First-principles data

| Compound | Symmetry | Case | Method | Remark | Result |
|---|---|---|---|---|---|
| Sn₂CSi₅ | Cmm2 | - | PET-OMat-S (machine-learned potential) | - | polycrystalline shear modulus in the Voigt-Reuss-Hill approximation 43.49 GPa; Young's modulus (Voigt–Reuss–Hill average) 110.7 GPa |
| Ti₂SiGe | Pmmm | 15 GPa | PBE | - | longest Si bond length in the first coordination shell 2.802 Å; volume change -9.796 % |
| Li4TaIr3O8 | R-3m | on the lattice of Li4TaCo3O8 | vdW-DF2 | doubtful | near-Fermi-level density of states (DOS, window half-width ≈ 0.4 eV) 0.477 states/eV per atom |
| In₂Al₄As₄BiP | P3m1 | 4.5 GPa | SevenNet-l3i5 (machine-learned potential) | - | volume per atom 24.7 Å³ per atom |
| BaPbZr2O6 | Cmmm | - | r²SCAN | doubtful: it includes the strain energy of another functional's geometry | energy relative to the Amm2 phase 16.34 meV/atom |
| Sn₃HfSe₈ | - | 2D sheet, -1% in-plane biaxial strain | PBEsol | - | workfunction 5.71 eV |
| rock-salt scandium monobismuthide | - | - | SevenNet-0 (machine-learned potential) | - | volume per atom 27.6 Å³ per atom |
| AlGaNSb | R3m | - | PBE | - | enthalpy of formation 0.07 eV per atom |